bare Si(100) in the p(2×2) buckled-dimer reconstruction, Si atom (bonded to O and 3 C) of intact adsorbed SiMe3(OH), at a coverage of 0.85/nm²
functional: r2SCAN on r2SCAN+rVV10 geometries
remark: at best metastable, as a reacted form is lower
Si Bader charge (ground state): 2.88 e
net Bader charge of the core-ionized silicon atom, core-hole charge included: 2.08 e
core-hole-induced increase in the adsorbate's Bader electron count (overestimates CT): 0.16

wurtzite Al0.67Sc0.33N (0001) film sandwiched between short-circuited SrO-terminated SrNbO3(001) electrodes, 8 cation planes thick, ordered alloy with zigzag chains of the rarer cation, cubic perovskite SrNbO3 strained to fit the film, abrupt single-domain model
functional: r2SCAN+rVV10
remark: not checked against measurements; an electrode reconstructed; carriers spilled into the film in r2SCAN+rVV10, so barriers and fields reflect a pinned band edge, not the interface
through-thickness electric field in the film (positive along P, negative against it): -14.1 MV/cm

monoclinic HfO2 [P21/c], interstitial B, charge +3, C1 symmetry, local vibrational mode: the 2nd highest of 3
functional: r2SCAN
remark: the structure may be metastable in r2SCAN
mode kinetic energy fraction on the defect B: 0.79
normalized kinetic energy distribution (KED) weight in the mode for a neighboring O atom 1.46 Å away from the defect's B: 0.09
normalized kinetic energy distribution (KED) weight in the mode for a neighboring O atom 1.43 Å away from the defect's B: 0.06

adsorbed CH2NH2 species on the N-terminated (10-11) facet of ε-phase TaN
functional: rev-vdW-DF2
nearest surface Ta distance from adsorbate C: 2.36 Å
nearest surface Ta distance from adsorbate N: 2.18 Å
carbon–hydrogen bond length in the adsorbate: 1.09 Å
carbon–nitrogen bond length in the adsorbate: 1.49 Å
nitrogen–hydrogen bond length in the adsorbate: 1.02 Å

decomposition of surface-bound CH3C(O)N to surface-bound CH3CO and nitrogen adatom on Ni(111)
functional: RPBE//rev-vdW-DF2
Ea from the adsorbed reactant: 1.14 eV

4H-SiC, silicon on the carbon site (Si(C)), 4H polytype, charge +1, spin 1/2, on the quasi-cubic site of C, about C1 symmetry, nucleus: Si with 4 C at 1.88 to 1.91 Å, 4.8 Å from the atom with the most spin
functional: r2SCAN on HSE06 geometries
remark: rough, as it's sensitive to the k-mesh; the isotropic part lacks core polarization
²⁹Si Fermi contact term: 6.51 MHz
²⁹Si anisotropic hyperfine parameter b (with A∥ = a + 2b): -3.78 MHz

an O vacancy in amorphous Ga-Zn oxide (Ga:Zn = 5:1), Fermi level at the conduction band minimum, against ½O2
functional: DD-PBE0
remark: a learned potential made the glass; not checked against measurements
std. dev. over samples of the combined lowest formation energy and long-range migration barrier, charge +2: 0.26 eV

an isolated pair of neutral Sr and In atoms, lowest electronic state found, classical scattering by the repulsive part of the potential, by centre-of-mass energy
functional: scalar-relativistic MP2
remark: not checked against measurements
σm at 100 eV: 5.27 Å²
σm at 300 eV: 3.23 Å²
σm at 1000 eV: 1.81 Å²
σm at 3000 eV: 0.954 Å²

Mn at the symmetric Σ9 (114)[1-10] tilt GB in Mo (bcc), on Mo sites, solute coverage 4.75 atoms/nm²
functional: r2SCAN
remark: the functionals differ on the solute's moment
moment on the Mn solute atom: 2.25 μB

amorphous In-Zn oxide (In:Zn = 1:3), Zn atom (neighbours O at 1.93, 1.98 and 2.00 Å; H at 1.69 Å; nearest metal Zn at 2.83 Å; 1.69 Å from the defect) at an O vacancy holding one H (charge +1; as H on metal; the missing O was bonded to 1 In and 3 Zn; nearest metals Zn at 1.9 Å, Zn at 2.0 Å, In at 2.3 Å, Zn at 2.4 Å and Zn at 3.1 Å)
functional: HSE06 on r2SCAN geometries
remark: such values missed their lab check; a learned potential made the glass
QCC C_Q for Zn-67: 9.7 MHz
EFG asymmetry parameter η: 0.46

WSi2 (tungsten silicide) [I4/mmm, no. 139], C11b phase, tensile loading in the [001] direction with the other stresses relaxed, hydrostatic pressure fixed at 4 GPa, stress and strain measured from the hydrostatically loaded state
functional: r2SCAN
remark: past the first instability in r2SCAN
transverse strain perpendicular to the loading direction and to [100] at 10% tensile strain: -1.7 %
transverse strain perpendicular to the loading direction and to [100] at 12.5% tensile strain: -2.1 %
transverse strain perpendicular to the loading direction and to [100] at 15% tensile strain: -2.5 %
transverse strain perpendicular to the loading direction and to [100] at 17.5% tensile strain: -2.8 %
transverse strain perpendicular to the loading direction and to [100] at 20% tensile strain: -3.1 %
transverse strain perpendicular to the loading direction and to [100] at 22.5% tensile strain: -3.5 %

oxidation of the Si–Ge bond in the SiGe cluster model SiH2(OH)-GeH3 by HO2⁻ in water, with 3 extra water molecules treated explicitly, 1 mol L⁻¹ etchant, oxidation via a multistep mechanism
functional: ωB97M-V/SMD//B3LYP-D4
remark: this method missed its lab check; the change with temperature is unreliable; ωB97M-V's barriers for Ge and SiGe are far above those from measured etch rates
ΔG‡(80 °C, largest rise from reactants or any earlier minimum): 34.5 kJ mol⁻¹
common logarithm of the transition-state theory (TST) rate per bond per second in 1 molar etchant at 80 °C: 7.8

sublimation 1/2 Cu2(C9H18N2)2(OtBu)2(s) → CuC13H27N2O(g) (C9H18N2 has SMILES CC(C)N1[C-]=[N+](C(C)C)CC1), molecular solid, P21/c, 2 f.u. per primitive cell
functional: rev-vdW-DF2
remark: this method missed its lab check on differences between like compounds; this functional's sublimation energies depend on the pseudopotentials
sublimation energy excluding zero-point and thermal contributions: 138.1 kJ mol⁻¹
subl. enthalpy (298 K, ΔE_static − 2RT approximation): 133.1 kJ mol⁻¹

ZrSiO4 [I4_1/amd, no. 141], substitutional nitrogen impurity at the oxygen site (N(O)), charge 0, spin 1/2, about Cs symmetry, nucleus: O with 1 Si at 1.62 Å and 2 Zr at 2.13 to 2.27 Å, 2.81 Å from the atom with the most spin, mean of 2 alike
functional: HSE06
smallest-magnitude principal value of the ¹⁷O hyperfine tensor: 0.25 MHz
principal component of A(¹⁷O) with the second-largest magnitude: 0.38 MHz
oxygen-17 hyperfine interaction tensor eigenvalue farthest from zero: -7.67 MHz
core-polarization contribution to the ¹⁷O isotropic hyperfine coupling constant: 1.92 MHz

Ag [Fm-3m, no. 225], Hf substituting for Ag at an intrinsic stacking fault (ISF) on (111), ΔE = E(site) − E(bulk site)
functional: RPBE on rescaled r2SCAN geometries (VASP)
remark: not checked against measurements
relative energy of the site with local hexagonal stacking at a distance of 1.2 Å from the middle of the fault: 0.021 eV
site energy at 3.6 Å from the fault center (cubic stacking): 0.004 eV

gaseous MnI(CO)5, name: pentacarbonyliodomanganese
functional: r2SCAN-D4//ωB97X-D3(BJ)
remark: not checked against measurements
EA (adiabatic): 1.97 eV

gas-phase reaction CoCp(C2H4)2 → Co(C2H4)2 + Cp
functional: a collision-limit estimate on ωB97M(2)//PBE0-D3(BJ)
remark: not checked against measurements; far from the other functionals
log10 of the upper-bound first-order rate constant (s⁻¹) in the high-pressure limit at 200 °C: -24.5
log10 of the upper-bound first-order rate constant (s⁻¹) in the high-pressure limit at 300 °C: -16.7
log10 of the upper-bound first-order rate constant (s⁻¹) in the high-pressure limit at 400 °C: -11.2

solution reaction HCl + Sn(OH)3(NHSn(OH)3) → Sn(OH)3(NH2) + SnCl(OH)3 (solvent: water), 1 M undissociated species in pure water, implicit solvent only
functional: r2SCAN-D4/SMD//B3LYP-D4
remark: checked against only a few measurements
ΔrG(25 °C): -77.9 kJ mol⁻¹

a-TiO2 with a surface OH coverage of 4.1 per nm², MoF6 adsorbed, 1.46 nm² supercell, gas pressure 10 Pa
functional: transition-state theory on r2SCAN+rVV10
remark: not checked against measurements; one patch of a glass that a learned potential made
log10 of the equilibrium fractional coverage by the intact molecule at 250 °C, ignoring reactions: -5.0

single Ru adatom on the Cu(100) surface whose outermost layer is one-quarter Mg
functional: r2SCAN+rVV10
remark: not checked against measurements; the adatom is metastable, as it's lower once it enters or rearranges the surface; the added element's arrangement is assumed
surface migration energy by the hopping mechanism, easiest direction: 0.845 eV
surface exchange barrier: 0.324 eV

orthorhombic (Pca2_1) Hf0.5Zr0.5O2(001) ferroelectric capacitor with W(111) electrodes at zero bias, 8 cation layers thick, ordered alloy, bcc W strained to match the film, abrupt interfaces, single domain, polarization referenced to cubic fluorite
functional: TASK on r2SCAN+rVV10 geometries
remark: not checked against measurements; the electrode is strained by up to 6.7%
through-thickness electric field in the film (positive along P, negative against it): 4.1 MV/cm

bixbyite In2O3 [Ia-3], Na on In's site, in its lowest form at each charge
functional: HSE06
remark: not checked against measurements
algebraically smallest eigenvalue of Pij, the elastic dipole tensor, in the -2 charge state with EF at the valence-band edge (positive if the crystal expands): 6.0 eV
second-largest principal value of the elastic dipole tensor Pij at q = -2 with the Fermi level at the valence band edge (positive sign for expansion): 6.0 eV
highest principal component of the elastic dipole tensor, P_max (charge state -2, Fermi level at the valence band maximum, positive for expansion of the host): 6.9 eV

a single Ir adatom at a B step (with a triangular microfacet), with In in every second site of its edge, of Ir(111)
functional: transition-state theory on r2SCAN+rVV10
remark: this method missed its lab check on barriers; the adatom is metastable, as it's lower once it enters or rearranges the surface; the added element's arrangement is assumed; the prefactor is assumed, and may be tenfold off
interlayer mass-transport rate per path, exchange mechanism, downward, at 25 °C: 5.4e+06 s⁻¹
interlayer mass-transport rate per path, exchange mechanism, downward, at 100 °C: 7.1e+07 s⁻¹
interlayer mass-transport rate per path, exchange mechanism, downward, at 250 °C: 1.4e+09 s⁻¹
interlayer mass-transport rate per path, exchange mechanism, downward, at 400 °C: 7e+09 s⁻¹

diamond-cubic Ge [Fd-3m], Ni on Ge's site, net spin 2 μB at charge 0 and 1 μB at charge -1
functional: r2SCAN
remark: the spin is unsure; this method missed its lab check
E(0/-1) - E_VBM: 0.14 eV
E_CBM - E(0/-1): 0.30 eV
expt.: Ge (Fd-3m): defect level above the valence band = 0.25 eV (for Ni, acceptor), defect level below the conduction band = 0.3 eV (for Ni, acceptor)

amorphous In-Ga-Zn oxide (In:Ga:Zn = 3:1:1), In atom (bonded to 5 O at 2.11 to 2.27 Å), defect-free, quenched sample 1
functional: r2SCAN
remark: such values missed their lab check, which had only other elements; a learned potential made the glass
¹¹⁵In quadrupole coupling C_Q (eQV_zz/h): -107 MHz
EFG asymmetry parameter η: 0.42

the reaction Ir(CH2CHCH2)3(g) + AlI3(g) + 3/2 H2(g) → IrAl(s) + 3 CH3CHCH2(g) + 3/2 I2(g)
functional: optB88-vdW//rev-vdW-DF2
remark: this method missed its lab check, putting depositions too far uphill
ΔEel for the reaction: -1.30 eV
reaction free energy ΔG(T = 200 °C, pi = 1 bar for each gas): -2.16 eV
reaction free energy ΔG(T = 300 °C, pi = 1 bar for each gas): -2.39 eV
reaction free energy ΔG(T = 400 °C, pi = 1 bar for each gas): -2.60 eV

low-density amorphous structure of InGaZnO4 at 4.75 grams per cubic centimetre, O atom (bonded to 2 In and 1 Ga at 1.84 to 2.08 Å), defect-free, melt-quenched sample 2
functional: HSE06 on r2SCAN geometries
remark: such values missed their lab check; a learned potential made the glass
¹⁷O C_Q: 5.02 MHz

a-SiO2 with a surface OH coverage of 4.1 per nm², inhibitor layer of benzaldehyde (bound by benzaldehyde + H* → C7H7O*), slab cell with a surface area of 1.45 nm²
functional: optB88-vdW//r2SCAN+rVV10
remark: r2SCAN+rVV10 missed its lab check on layers' densities and losses; one patch of a glass that a learned potential made; the slab has a lower form; this layer may not form
differential adsorption reaction energy per molecule, 0 → 0.7 molecules/nm² (negative = exothermic): -1.01 eV
differential adsorption reaction energy per molecule, 0.7 → 1.4 molecules/nm² (negative = exothermic): -0.54 eV
differential adsorption reaction energy per molecule, 1.4 → 2.1 molecules/nm² (negative = exothermic): -0.52 eV
differential adsorption reaction energy per molecule, 2.1 → 2.8 molecules/nm² (negative = exothermic): -0.60 eV
differential adsorption reaction energy per molecule, 2.8 → 3.4 molecules/nm² (negative = exothermic): -0.63 eV
differential adsorption reaction energy per molecule, 3.4 → 4.1 molecules/nm² (negative = exothermic): 0.45 eV

gas-phase ion-pair formation e⁻ + Hf(CF3)(OMe)3 → Hf(CF3)(OMe)2⁺ (rearranged) + OCH3⁻ + e⁻
functional: PBE0-D3(BJ)//ωB97X-D3(BJ)
remark: not checked against measurements
thermodynamic threshold (T = 0 K): 8.80 eV

W (110), bare, reaction HfCp(NMe2)3 → C11H22HfN3* + H* (by C-H scission; HfCp(NMe2)3 = (cyclopentadienyl)tris(dimethylamido)hafnium) at a full inhibitor layer of butanal (bound by butanal → C4H7O* + ½ H2; 4.0 per nm²), 1.48 nm² supercell, gas pressure 10 Pa
functional: transition-state theory on optB88-vdW//r2SCAN+rVV10
remark: not checked against measurements; a product has no bond to the surface, and might desorb; assumes that the H is carried off; with estimated vibrations
log10 of the site-normalized net reaction rate in s⁻¹ at 150 °C, with competing channels neglected: -20.2
log10 of the site-normalized net reaction rate in s⁻¹ at 250 °C, with competing channels neglected: -17.7
log10 of the site-normalized net reaction rate in s⁻¹ at 350 °C, with competing channels neglected: -16.0

Sn-substituted R3m InGaZnO4 (Ga-site fraction 4%, dopant density 4.9×10²⁰ cm⁻³), crystal with separate Ga and Zn layers, neutral dopants in a periodic supercell, undoped r2SCAN lattice parameters, without SOC
functional: TASK on r2SCAN geometries
remark: not checked against measurements
EF − EC (undoped host with the same number of electrons in jellium): 0.718 eV

ZrO2 in the polar orthorhombic Pca2_1 phase, (001) film with εxx = εyy = 0% in the film plane, monodomain, index 1 for the long axis, index 3 for the polarization direction relative to fluorite
functional: r2SCAN+rVV10
remark: not checked against measurements
C11: 379 GPa
C22: 389 GPa
C33: 375 GPa
C23: 126 GPa
C13: 111 GPa
C12: 148 GPa